Formula & Symmetry & Theory & Remark & Energy relative to the composition-weighted average of CdSnAsSb and CdPbAsSb in their R3m forms [meV atom⁻¹] \\
\hline
monoclinic Cd$_{3}$Sn$_{2}$PbAs$_{3}$Sb$_{3}$ & Cm & rev-vdW-DF2 & doubtful: it includes the strain energy of another functional's geometry & -0.704 \\